compound; system; theory; remark; cell volume times rms matrix element of the dopant potential between conduction states separated by 0.96 Å⁻¹ and lying 0.42 eV from the band edge [eV Å³]
F-43m GaAs host with sulfur incorporated at 3.12% of the arsenic lattice positions (6.9×10²⁰ cm⁻³); periodic array of neutral dopants, at the undoped r2SCAN lattice, no spin-orbit coupling; HSE06 on r2SCAN geometries; not checked against measurements; 110